Simulation summary

PBEsol gives the Ti2CN(100) surface in Pmmn (7.5 Å thick film) a workfunction of 3.67 eV.
optB88-vdW predicts that the CsCl-type ruthenium monosilicide(110) surface in Pm-3m (6.1 Å thick film) has a workfunction of 5.26 eV.
LDA gives a freestanding sheet of 2H-vanadium(IV) sulfide in P63/mmc (N = 5 layers) (remark: doubtful) a workfunction of 6.17 eV.
PBE predicts that Sn substituting for Sb in a sheet of GeBiSbTe4 (1 in 4) (remark: doubtful) has a workfunction of 5.01 eV.
BLYP predicts that the (111) surface of LuIn3 in Pm-3m (10.4 Å film) has a workfunction of 3.44 eV.
PBE predicts that the RuNiAl2(110) surface in P4/mmm (8.5 Å thick film) has a workfunction of 4.80 eV.
optB86b-vdW gives the TiZrN2(110) surface in P4/mmm (11.0 Å thick film) a workfunction of 2.72 eV.
Experimentally, In (I4/mmm) has a work function of 4.09 eV (polycrystal, photoelectric effect). PBEsol+D3(BJ) predicts that the (0001) surface of In in P63/mmc (8.3 Å film) has a workfunction of 3.90 eV.
LDA gives the PbSn4Se5(100) surface in I4/mmm (6.5 Å thick film) a workfunction of 4.56 eV.
rVV10 gives a (0001)-oriented surface of Sn (elemental tin) in P63/mmc (H-capped slab of thickness 15.3 Å) a workfunction of 4.70 eV.
PBEsol predicts that the YTiGe(100) surface in P4/nmm (10.0 Å thick film) has a workfunction of 3.64 eV.
PBE predicts that Hf substituting for Ti in a sheet of TiSe2 (8.33% Hf) has a workfunction of 5.33 eV.
PBEsol predicts that the (001) surface of GdB12 in Fm-3m (7.5 Å film) has a workfunction of 5.21 eV.
rSCAN gives the Cr3S4-type tricobalt tetraselenide(001) surface (15.8 Å thick film) (remark: doubtful) a workfunction of 5.14 eV.
r2SCAN+D3(BJ) predicts that a (010)-oriented surface of Ag3O4 (trisilver tetroxide) in P21/c (9.2 Å thick film) has a workfunction of 6.22 eV.
rSCAN gives a freestanding sheet of MoTe2 (molybdenum(IV) telluride) a workfunction of 4.62 eV.
r2SCAN gives the WCoAl(0001) surface in P3112 (6.4 Å thick film) a workfunction of 4.63 eV.
PBEsol gives the Sr3CrN3(0001) surface in P63/m (7.8 Å thick film) (remark: doubtful: a reported test of magnetic order or of stability may not show what is said of it) a workfunction of 2.62 eV.
PBEsol predicts that the PdAu2(001) surface in I4/mmm (12.1 Å thick film) has a workfunction of 5.29 eV.
PBEsol predicts that the beta-calcium digermanide(11-20) surface (6.0 Å thick film) has a workfunction of 3.49 eV.
PBEsol gives the (101) surface of PtS in P42/mmc (6.0 Å film) a workfunction of 5.53 eV.
PBE predicts that the (100) surface of IrCoGeSi in P21 (9.4 Å film) has a workfunction of 4.60 eV.
PBEsol predicts that the (10-10) surface of Ba2SrPt3Sb3 in R32 (9.1 Å film) has a workfunction of 3.44 eV.
PBEsol predicts that the RuFe2Ni(110) surface in P4/mmm (6.3 Å thick film) has a workfunction of 5.07 eV.
PBEsol gives a (001) surface slab of PtNi2 (~12 Å slab cut parallel to {110} of the cubic parent structure, with Ru occupying the outermost Ni sites) a workfunction of 4.75 eV.
LDA predicts that a (001) surface slab of NiAl (nickel monoaluminide) (ca. 10 Å thick, in the ordered crystal's own setting, outermost Al sites occupied by Sn) has a workfunction of 4.41 eV.
revPBE+D3(BJ) gives a freestanding sheet of Ge4H (H → Br in the outermost H layer) a workfunction of 5.39 eV.
PBE gives the TiTaGe2(010) surface in Amm2 (6.0 Å thick film) a workfunction of 3.86 eV.
PBEsol gives a (100)-oriented surface of CaN2 (calcium pernitride) in I4/mmm (10.6 Å thick film) a workfunction of 2.59 eV.
When CoSi2 (Fm-3m) is measured, the work function is 4.4 eV (approximate mid-value of reported values). PBE gives the (110) surface of fluorite-type CoSi2 in Fm-3m (7.5 Å film) a workfunction of 4.77 eV.
LDA gives a (100) film of Zr3Si2 (about 11 Å thick) a workfunction of 3.32 eV.
r2SCAN gives the Y2AlSi2(100) surface in Immm (6.1 Å thick film) a workfunction of 3.65 eV.